{"formula": "As2S2Se", "sg": "P2_1/c", "case": "F substituting for S, site 4e at 0.37 0.63 0.38, in the growth that favours it most", "xc": "r²SCAN+rVV10 with HSE06 band edges", "remark": "further charges may be stable", "formation energy (EF = Eg/2) [eV]": 0.81}
{"formula": "two-layer pseudowollastonite (monocalcium silicate)", "case": "(11-1)-oriented surface, top layer Ca, then O, SiO, O and Ca", "xc": "r2SCAN", "surface relaxation Δz of the outer Ca atoms (relative to the slab center, outward positive) [Å]": -0.82}
{"formula": "AlCdSbTe", "sg": "R3m", "case": "Cr substituting for Al", "xc": "r²SCAN+rVV10 with HSE06 band edges", "E_ZPL (electron capture, initial charge 0) [eV]": 0.93, "structural relaxation energy after a defect of charge 0 captures an electron [eV]": 0.14, "mean phonon energy Eph for capture of an electron by the 0 charge state [meV]": 23, "S (Huang–Rhys, lower bound) for e⁻ capture at q = 0": 6.3, "classical CC-diagram barrier to nonradiative electron trapping by a defect of charge 0 [eV]": 1.08, "luminescence peak if a centre of charge 0 captures an electron radiatively [eV]": 0.79}
{"formula": "AgAsIn2S2", "sg": "I-4m2", "case": "(100)-oriented surface, top layer AgAsIn2S2, then AgAsIn2S2, from the bulk band edges", "xc": "r²SCAN+rVV10", "ionization potential [eV]": 5.38}
{"formula": "Cd2SeTe2Zn", "sg": "Cmc2_1", "case": "(310)-oriented surface, top layer CdTe, then CdZnTeSe, from the bulk band edges", "xc": "r²SCAN+rVV10", "electron affinity [eV]": 4.30}
{"formula": "Ca4O20Si4Ti3Zr", "sg": "P-1", "case": "(11-2)-oriented surface, top layer 4 O, then 4 O and Ca4ZrTi3Si4O4", "xc": "r2SCAN", "surface energy γ [J/m^2]": 0.81}
{"formula": "V2Fe3Ge2", "sg": "R3m", "case": "(01-12) surface, ending in half a plane of Fe over 2 V, from the bulk band edges", "xc": "HSE06", "ionization potential [eV]": 4.49}
{"formula": "WCoP", "sg": "Pnma", "case": "dilute Cu solute", "xc": "r2SCAN", "remark": "it replaces W", "solution enthalpy at the solid solubility limit [eV]": 0.44, "ΔV on adding the solute [Å³ per solute atom]": -1.6}
{"formula": "cadmium monosulfide", "sg": "P6_3mc", "case": "vacant Cd site, site 2b at 1/3 2/3 0.25", "xc": "r²SCAN+rVV10 with HSE06 band edges", "remark": "further charges may be stable", "number of unpaired electrons in the +2 charge state": 0.00, "number of unpaired electrons in the 0 charge state": 0.00, "number of unpaired electrons in the -1 charge state": 1, "number of unpaired electrons in the -2 charge state": 0.00}
{"formula": "baddeleyite (zirconium(IV) oxide)", "case": "Ba substituting for Zr", "xc": "HSE06", "remark": "the host may rearrange around Ba_Zr(+2); a lower state of Ba_Zr(+2) may be missing", "net magnetic moment of the defect with charge +2 [Bohr magnetons]": 2}
{"formula": "Cs2InP2Rb", "sg": "Ibam", "case": "In-on-Rb antisite defect", "xc": "r²SCAN+rVV10 with HSE06 band edges", "300 K emission peak width (FWHM) for capture of a CBM electron by the +1 charge state [eV]": 0.32}
{"formula": "AgZnAlF6", "sg": "P-31c", "case": "Zn on Ag's site, in the growth that favours it most", "xc": "r²SCAN with HSE06 band edges", "formation energy at the VBM for charge state +1 [eV]": -0.15, "formation energy at the VBM for charge state 0 [eV]": 3.49, "formation energy at the VBM for charge state -1 [eV]": 7.74}
{"formula": "bixbyite yttrium sesquioxide", "case": "interstitial vanadium diffusion, +2 charge state, unpaired electrons: 3", "xc": "HSE06", "3D migration barrier [eV]": 2.33}
{"formula": "F2Mg5O8Si2", "sg": "P2_1/c", "case": "(100)-oriented surface, top layer Mg, then F", "xc": "r2SCAN", "depth of empty surface states below the conduction band minimum [eV]": 0.74, "mean in-plane tensile surface stress [N/m]": 0.1}
{"formula": "LiNbO3-type magnesium titanium trioxide", "sg": "R3c", "case": "F substituting for O", "xc": "HSE06", "remark": "further charges may be stable", "(0/+1) level relative to the valence band maximum [eV]": 4.14, "(0/+1) level's depth below the conduction band minimum [eV]": 0.97}
{"formula": "hexagonal lanthanum sesquioxide", "sg": "P-3m1", "case": "Si substituting for La complexed with N substituting for O", "xc": "HSE06", "pairing energy (N_O⁻¹ + Si_La⁺¹ → (N_O-Si_La)⁰, energy released on pairing) [eV]": 0.56, "pairing energy (N_O⁻¹ + Si_La⁻¹ → (N_O-Si_La)⁻², energy released on pairing) [eV]": 0.38}
{"formula": "diphosphorus trisulfide", "sg": "P2_1/c", "xc": "HSE06", "calculated monolayer bandgap Eg [eV]": 3.45}
{"formula": "Ba2SnTe5", "sg": "Pnma", "case": "(010)-oriented surface, top layer Ba, then Te", "xc": "r²SCAN+rVV10", "E_vac − EF [eV]": 3.53}
{"formula": "hexagonal GePd2", "sg": "P-62m", "case": "(10-10)-oriented surface, top layer Pd, then Ge, Pd and GePd2", "xc": "r2SCAN", "mean in-plane tensile surface stress [N/m]": 0.9}
{"formula": "tin(II) oxide carbodiimide", "sg": "Pccn", "case": "O-on-N antisite defect", "xc": "HSE06", "(-1/+1) level relative to the valence band maximum [eV]": 1.51, "(-1/+1) level's depth below the conduction band minimum [eV]": 0.48}
{"formula": "CaAl2Si2-type As2BaMg2", "case": "native As interstitial", "xc": "r²SCAN+rVV10 with HSE06 band edges", "remark": "further charges may be stable", "(-1/0) level relative to the valence band maximum [eV]": 1.16, "(-1/0) level's depth below the conduction band minimum [eV]": 0.51}
{"formula": "diamond cubic elemental silicon", "sg": "Fd-3m", "case": "Ti interstitial defect, in the growth that favours it most", "xc": "r²SCAN with HSE06 band edges", "remark": "further charges may be stable", "formation energy (EF = Eg/2) [eV]": 2.75}
{"formula": "GeLiSe2", "sg": "P-1", "case": "N substituting for Se, site 2i at 0.29 0.78 0.4", "xc": "r²SCAN with HSE06 band edges", "remark": "further charges may be stable", "E_ZPL (electron capture, initial charge 0) [eV]": 1.26, "structural relaxation energy after a defect of charge 0 captures an electron [eV]": 0.91, "mean phonon energy Eph for capture of an electron by the 0 charge state [meV]": 25, "S (Huang–Rhys, lower bound) for e⁻ capture at q = 0": 37.1, "classical CC-diagram barrier to nonradiative electron trapping by a defect of charge 0 [eV]": 0.03}
{"formula": "AsRhV", "sg": "Pnma", "case": "(001)-oriented surface, top layer V, then As", "xc": "r2SCAN", "surface relaxation Δz of the outer V atoms (relative to the slab center, outward positive) [Å]": -0.29}
{"formula": "CuGaSe0.75Te1.25", "sg": "I-42d", "case": "disordered solid solution", "lab value": "undoped CuGaTe1.25Se0.75 (alloy, chalcopyrite, I-42d): band gap 1.44 eV", "xc": "HSE06", "calculated band gap [eV]": 1.19}
{"formula": "CGeV3", "sg": "Cmcm", "case": "(010)-oriented surface, top layer 2 V, then V", "xc": "r2SCAN", "E_vac − EF [eV]": 4.19}
{"formula": "Au2GaY", "sg": "P6_3/mmc", "case": "(10-10)-oriented surface, top layer a half layer of Ga, then YAu2", "xc": "r2SCAN", "E_vac − EF [eV]": 4.05}
{"formula": "RhIr5B4", "sg": "C2/m", "case": "(100) surface, ending in 2 Ir over B", "xc": "r2SCAN", "surface energy γ [J/m^2]": 2.08}
{"formula": "CaAgBi", "sg": "P63mc", "case": "interstitial Ag", "xc": "HSE06", "(0/+1) level relative to the valence band maximum [eV]": 0.13, "(0/+1) level's depth below the conduction band minimum [eV]": 0.00}
{"formula": "La2Mo2O7", "sg": "Pnnm", "case": "La_Mo + Mo_La antisite pair, charge: 0", "xc": "r²SCAN+U", "antisite pair formation energy (nearby sites) [eV]": 3.69}
{"formula": "O4SnTi", "sg": "Cm", "case": "neutral vacant Ti site, site 2a at 0.34 0 0.82, Ti-rich", "xc": "r2SCAN", "ΔEf [eV]": 14.73}
{"formula": "V2CP MAX phase", "sg": "P63/mmc", "case": "(0001) surface, ending in P over V", "xc": "r2SCAN", "E_vac − EF [eV]": 6.26}